Computed values

Formula  Space group  Method  Result
AlAu₂LaGe  P4/nmm, no. 129  r2SCAN  unscreened Drude ħω_p 4.82 eV; lowest unscreened intraband plasma energy over electric-field directions 4.57 eV; lowest volume plasmon energy Ep 13.05 eV; solar absorptance of an opaque sample 43 %; daylight transmittance of a 10 nm film 27 %; energy width ΔE of the hyperbolic window 0.00 eV
Ba2CoIr  R3m  r²SCAN+rVV10  unscreened Drude ħω_p 2.25 eV; lowest unscreened intraband plasma energy over electric-field directions 1.89 eV; lowest volume plasmon energy Ep 7.27 eV; solar absorptance of an opaque sample 54 %; daylight transmittance of a 10 nm film 37 %; energy width ΔE of the hyperbolic window 0.00 eV
La₄AsP₂Te  P2/m, no. 10  r²SCAN+rVV10  unscreened Drude ħω_p 3.22 eV; lowest unscreened intraband plasma energy over electric-field directions 3.13 eV; lowest volume plasmon energy Ep 0.99 eV; width Δ(ħω) of the transparency band above the plasmon 0.28 eV; solar absorptance of an opaque sample 67 %; daylight transmittance of a 10 nm film 51 %
Al₃Nb₃C  Fd3̄m, no. 227  r2SCAN  unscreened Drude ħω_p 2.68 eV; lowest volume plasmon energy Ep 19.00 eV; solar absorptance of an opaque sample 44 %; daylight transmittance of a 10 nm film 21 %; average interband ε₂ between 800 and 2500 nm 38
Sc2HfPd5  Pbam  r2SCAN  unscreened Drude ħω_p 3.72 eV; lowest unscreened intraband plasma energy over electric-field directions 3.33 eV; lowest volume plasmon energy Ep 10.32 eV; LSPR quality factor −ε′/ε″ (λ = 633 nm) 0.01; solar absorptance of an opaque sample 42 %; daylight transmittance of a 10 nm film 31 %
IrNiP  F4̄3m, no. 216  r2SCAN  unscreened Drude ħω_p 6.00 eV; lowest volume plasmon energy Ep 22.46 eV; LSPR quality factor −ε′/ε″ (λ = 633 nm) 0.42; solar absorptance of an opaque sample 38 %; daylight transmittance of a 10 nm film 31 %; average interband ε₂ between 800 and 2500 nm 31
Ca₆Sb₂ON  Fm3̄m, no. 225  r2SCAN  unscreened Drude ħω_p 2.77 eV; lowest volume plasmon energy Ep 7.08 eV; solar absorptance of an opaque sample 73 %; daylight transmittance of a 10 nm film 83 %; average interband ε₂ between 800 and 2500 nm 4.8
SnCu₂  P4/nmm, no. 129  r2SCAN  unscreened Drude ħω_p 8.24 eV; lowest unscreened intraband plasma energy over electric-field directions 7.61 eV; lowest volume plasmon energy Ep 14.64 eV; LSPR quality factor −ε′/ε″ (λ = 633 nm) 1.2; solar absorptance of an opaque sample 23 %; daylight transmittance of a 10 nm film 30 %
Ga₂CuPdLa  I4̄m2, no. 119  r2SCAN  unscreened Drude ħω_p 4.81 eV; lowest unscreened intraband plasma energy over electric-field directions 4.61 eV; lowest volume plasmon energy Ep 13.24 eV; LSPR quality factor −ε′/ε″ (λ = 633 nm) 0.51; solar absorptance of an opaque sample 36 %; daylight transmittance of a 10 nm film 41 %
SnPtPd₄  Cmmm, no. 65  r2SCAN  unscreened Drude ħω_p 4.49 eV; lowest unscreened intraband plasma energy over electric-field directions 3.33 eV; lowest volume plasmon energy Ep 21.55 eV; LSPR quality factor −ε′/ε″ (λ = 633 nm) 0.42; solar absorptance of an opaque sample 35 %; daylight transmittance of a 10 nm film 23 %
Al₄Ga₃PtSr₂  P4̄m2, no. 115  r2SCAN  unscreened Drude ħω_p 4.47 eV; lowest unscreened intraband plasma energy over electric-field directions 2.64 eV; lowest volume plasmon energy Ep 13.30 eV; solar absorptance of an opaque sample 41 %; daylight transmittance of a 10 nm film 18 %; energy width ΔE of the hyperbolic window 0.00 eV
Sn₂Ga₂Au₇Ca  Cmmm, no. 65  r2SCAN  unscreened Drude ħω_p 5.12 eV; lowest unscreened intraband plasma energy over electric-field directions 4.77 eV; lowest volume plasmon energy Ep 11.63 eV; LSPR quality factor −ε′/ε″ (λ = 633 nm) 0.77; solar absorptance of an opaque sample 26 %; daylight transmittance of a 10 nm film 17 %
HgRu₂Lu₃  P4/mmm, no. 123  r2SCAN  unscreened Drude ħω_p 5.56 eV; lowest unscreened intraband plasma energy over electric-field directions 5.43 eV; lowest volume plasmon energy Ep 13.33 eV; LSPR quality factor −ε′/ε″ (λ = 633 nm) 0.01; solar absorptance of an opaque sample 42 %; daylight transmittance of a 10 nm film 35 %
Pd₄Y₅Ge₆  Immm, no. 71  r2SCAN  unscreened Drude ħω_p 2.25 eV; lowest unscreened intraband plasma energy over electric-field directions 1.60 eV; lowest volume plasmon energy Ep 15.29 eV; solar absorptance of an opaque sample 52 %; daylight transmittance of a 10 nm film 25 %; energy width ΔE of the hyperbolic window 0.00 eV
IrZrMg  Pnma, no. 62  r2SCAN  unscreened Drude ħω_p 3.95 eV; lowest unscreened intraband plasma energy over electric-field directions 3.35 eV; lowest volume plasmon energy Ep 14.96 eV; solar absorptance of an opaque sample 46 %; daylight transmittance of a 10 nm film 24 %; energy width ΔE of the hyperbolic window 0.00 eV
MgFeIr4Ga2  P4/mmm  r2SCAN  unscreened Drude ħω_p 4.59 eV; lowest unscreened intraband plasma energy over electric-field directions 4.03 eV; lowest volume plasmon energy Ep 20.14 eV; solar absorptance of an opaque sample 47 %; daylight transmittance of a 10 nm film 20 %; energy width ΔE of the hyperbolic window 0.00 eV
GaMgSc  P6₃/mmc, no. 194  r2SCAN  unscreened Drude ħω_p 3.33 eV; lowest unscreened intraband plasma energy over electric-field directions 3.02 eV; lowest volume plasmon energy Ep 13.34 eV; LSPR quality factor −ε′/ε″ (λ = 633 nm) 0.15; solar absorptance of an opaque sample 46 %; daylight transmittance of a 10 nm film 34 %
La₂PTe  R3̄m, no. 166  r²SCAN+rVV10  unscreened Drude ħω_p 3.50 eV; lowest unscreened intraband plasma energy over electric-field directions 2.76 eV; lowest volume plasmon energy Ep 1.45 eV; width Δ(ħω) of the transparency band above the plasmon 0.00 eV; solar absorptance of an opaque sample 65 %; daylight transmittance of a 10 nm film 63 %
Zn₃RhBa₂  Fmmm, no. 69  r2SCAN  unscreened Drude ħω_p 3.60 eV; lowest unscreened intraband plasma energy over electric-field directions 2.72 eV; lowest volume plasmon energy Ep 9.62 eV; LSPR quality factor −ε′/ε″ (λ = 633 nm) 0.37; solar absorptance of an opaque sample 40 %; daylight transmittance of a 10 nm film 33 %
SnRhMg  P4/nmm, no. 129  r2SCAN  unscreened Drude ħω_p 4.60 eV; lowest unscreened intraband plasma energy over electric-field directions 4.45 eV; lowest volume plasmon energy Ep 14.61 eV; LSPR quality factor −ε′/ε″ (λ = 633 nm) 0.02; solar absorptance of an opaque sample 45 %; daylight transmittance of a 10 nm film 28 %
Au₄Ag₂La₃  C2/m, no. 12  r2SCAN  unscreened Drude ħω_p 4.25 eV; lowest unscreened intraband plasma energy over electric-field directions 3.66 eV; lowest volume plasmon energy Ep 11.13 eV; LSPR quality factor −ε′/ε″ (λ = 633 nm) 0.95; solar absorptance of an opaque sample 36 %; daylight transmittance of a 10 nm film 43 %
Co₄MgSc₅  P4/mmm, no. 123  r2SCAN  unscreened Drude ħω_p 3.80 eV; lowest unscreened intraband plasma energy over electric-field directions 3.27 eV; lowest volume plasmon energy Ep 13.23 eV; solar absorptance of an opaque sample 48 %; daylight transmittance of a 10 nm film 27 %; energy width ΔE of the hyperbolic window 0.00 eV
Sn₂PdRh₃  Cmmm, no. 65  r2SCAN  unscreened Drude ħω_p 4.16 eV; lowest unscreened intraband plasma energy over electric-field directions 3.72 eV; lowest volume plasmon energy Ep 17.33 eV; LSPR quality factor −ε′/ε″ (λ = 633 nm) 0.11; solar absorptance of an opaque sample 41 %; daylight transmittance of a 10 nm film 22 %
ZrV2B6  P6/mmm  r2SCAN  unscreened Drude ħω_p 3.87 eV; lowest volume plasmon energy Ep 10.90 eV; LSPR quality factor −ε′/ε″ (λ = 633 nm) 0.08; solar absorptance of an opaque sample 42 %; daylight transmittance of a 10 nm film 29 %; average interband ε₂ between 800 and 2500 nm 41
Sn₅Ga₂In₅  C2/m, no. 12  r2SCAN  unscreened Drude ħω_p 7.45 eV; lowest unscreened intraband plasma energy over electric-field directions 6.65 eV; lowest volume plasmon energy Ep 12.33 eV; LSPR quality factor −ε′/ε″ (λ = 633 nm) 1.9; solar absorptance of an opaque sample 12 %; daylight transmittance of a 10 nm film 12 %
TaCuSi  Pnma  r2SCAN  unscreened Drude ħω_p 2.27 eV; lowest unscreened intraband plasma energy over electric-field directions 2.15 eV; lowest volume plasmon energy Ep 20.65 eV; solar absorptance of an opaque sample 47 %; daylight transmittance of a 10 nm film 25 %; energy width ΔE of the hyperbolic window 0.00 eV
PtRh  P4/mmm, no. 123  r2SCAN  unscreened Drude ħω_p 9.10 eV; lowest unscreened intraband plasma energy over electric-field directions 8.98 eV; LSPR quality factor −ε′/ε″ (λ = 633 nm) 1.1; solar absorptance of an opaque sample 17 %; daylight transmittance of a 10 nm film 13 %; energy width ΔE of the hyperbolic window 0.00 eV
ZrIrGa  Pnma  r2SCAN  unscreened Drude ħω_p 4.06 eV; lowest unscreened intraband plasma energy over electric-field directions 3.25 eV; lowest volume plasmon energy Ep 16.77 eV; solar absorptance of an opaque sample 42 %; daylight transmittance of a 10 nm film 24 %; energy width ΔE of the hyperbolic window 0.00 eV
InNiCa  Pnma, no. 62  r2SCAN  unscreened Drude ħω_p 3.93 eV; lowest unscreened intraband plasma energy over electric-field directions 3.08 eV; lowest volume plasmon energy Ep 4.81 eV; width Δ(ħω) of the transparency band above the plasmon 0.00 eV; LSPR quality factor −ε′/ε″ (λ = 633 nm) 0.30; solar absorptance of an opaque sample 37 %
SnIn₉Ca₂  P4/mmm, no. 123  r2SCAN  unscreened Drude ħω_p 5.72 eV; lowest unscreened intraband plasma energy over electric-field directions 5.00 eV; lowest volume plasmon energy Ep 11.46 eV; LSPR quality factor −ε′/ε″ (λ = 633 nm) 2.0; solar absorptance of an opaque sample 15 %; daylight transmittance of a 10 nm film 18 %
Ga₂PtSc₂  P4/mbm, no. 127  r2SCAN  unscreened Drude ħω_p 3.51 eV; lowest unscreened intraband plasma energy over electric-field directions 2.41 eV; lowest volume plasmon energy Ep 13.54 eV; solar absorptance of an opaque sample 47 %; daylight transmittance of a 10 nm film 25 %; energy width ΔE of the hyperbolic window 0.00 eV
Ti₄SbN₂S  P6̄m2, no. 187  r2SCAN  unscreened Drude ħω_p 3.84 eV; lowest unscreened intraband plasma energy over electric-field directions 3.34 eV; lowest volume plasmon energy Ep 18.48 eV; LSPR quality factor −ε′/ε″ (λ = 633 nm) 0.10; solar absorptance of an opaque sample 41 %; daylight transmittance of a 10 nm film 26 %